HSE06 run on NbMnPd6 (P4/mmm, #123), at 10 GPa finished: transverse speed of sound in a polycrystal = 3.003 km/s, elastic Debye temperature = 410.7 K
PBEsol run on Y2MnS4 (Fd-3m) finished: transverse speed of sound in a polycrystal = 2.573 km/s, elastic Debye temperature = 301.2 K
PBEsol run on Li4CdN2 (C2/m, #12) (remark: doubtful: it relaxed to a cell whose proportions differ from the given one's by over 8%) finished: transverse speed of sound in a polycrystal = 3.408 km/s, elastic Debye temperature = 507.2 K
r2SCAN run on La2MnPd3P4 (P-4m2, #115) (remark: not the ground state) finished: transverse speed of sound in a polycrystal = 2.589 km/s, elastic Debye temperature = 328.1 K
MACE-MPA-0 (machine-learned potential) run on ordered Cs0.5K0.5NaTe (I-4m2, #119) finished: transverse speed of sound in a polycrystal = 1.472 km/s, elastic Debye temperature = 145.3 K
PBEsol run on ordered Mg0.25Cd0.75Se0.75Te0.25 (Amm2, #38) finished: transverse speed of sound in a polycrystal = 1.679 km/s, elastic Debye temperature = 182.8 K
PBEsol run on Ga4AlN2As3 (Imm2, #44) finished: transverse speed of sound in a polycrystal = 3.159 km/s, elastic Debye temperature = 405.3 K
SevenNet-0 (machine-learned potential) run on MgGeO3 (R3, #146), R3 order with 88% unlike pairs finished: transverse speed of sound in a polycrystal = 4.256 km/s, elastic Debye temperature = 657.0 K; vs measured: MgGeO3 (ilmenite structure, R-3): transverse speed of sound 4.21 km/s (polycrystal)
r2SCAN run on Fe2VCSn (P4/mmm, #123) (remark: not the ground state) finished: transverse speed of sound in a polycrystal = 3.285 km/s, elastic Debye temperature = 469.3 K
PBEsol run on Zr3CrIn2C2 (P3m1, #156) finished: transverse speed of sound in a polycrystal = 3.412 km/s, elastic Debye temperature = 441.1 K
PBEsol run on Na2SnCl4 (Cmmm, #65), on the lattice of Na2SnBr4 finished: transverse speed of sound in a polycrystal = 1.503 km/s, elastic Debye temperature = 158.3 K
MACE-MPA-0 (machine-learned potential) run on Cu3AsSeS3 (Ama2, #40) finished: transverse speed of sound in a polycrystal = 2.129 km/s, elastic Debye temperature = 264.7 K
PBEsol run on Fe4Al3Ge (P4/mmm) finished: transverse speed of sound in a polycrystal = 4.098 km/s, elastic Debye temperature = 601.2 K
r2SCAN run on ordered TaMn2Ge0.5Si0.5 (P4/mmm, #123) (remark: doubtful: it relaxed to a cell whose proportions differ from the given one's by over 8%) finished: transverse speed of sound in a polycrystal = 2.602 km/s, elastic Debye temperature = 349.6 K
PBEsol run on ordered MgGeP1.5As0.5 (C2, #5) finished: transverse speed of sound in a polycrystal = 2.941 km/s, elastic Debye temperature = 346.4 K
r2SCAN run on FeNi2Al4 (I4/mmm, #139) finished: transverse speed of sound in a polycrystal = 4.149 km/s, elastic Debye temperature = 579.5 K
MACE-MPA-0 (machine-learned potential) run on IrAlO4 (Pmmn) finished: transverse speed of sound in a polycrystal = 3.328 km/s, elastic Debye temperature = 512.2 K
PBEsol run on Al8As7Sb (R3) finished: transverse speed of sound in a polycrystal = 3.122 km/s, elastic Debye temperature = 370.7 K
PBEsol run on TiMoCo (Imm2, #44), on the lattice of WMoCo finished: transverse speed of sound in a polycrystal = 2.623 km/s, elastic Debye temperature = 366.5 K
rev-vdW-DF2 run on rock-salt HgO (Fm-3m, #225) finished: transverse speed of sound in a polycrystal = 1.022 km/s, elastic Debye temperature = 141.7 K
PET-OMat-S (machine-learned potential) run on TiTa2NiAl8 (Fmmm, #69), Fmmm order with 100% unlike pairs finished: transverse speed of sound in a polycrystal = 3.248 km/s, elastic Debye temperature = 431.3 K
MACE-MPA-0 (machine-learned potential) run on ordered Cd0.2Hg0.6Mg0.2Se (C222_1, #20) finished: transverse speed of sound in a polycrystal = 1.470 km/s, elastic Debye temperature = 158.1 K
PBEsol run on Tl2PdF3Cl (Amm2, #38) finished: transverse speed of sound in a polycrystal = 1.138 km/s, elastic Debye temperature = 136.8 K
PBEsol run on ordered CoNiGe0.5Si0.5 (P4mm, #99), on the lattice of Pt2Ni2GeSi finished: transverse speed of sound in a polycrystal = 2.336 km/s, elastic Debye temperature = 331.6 K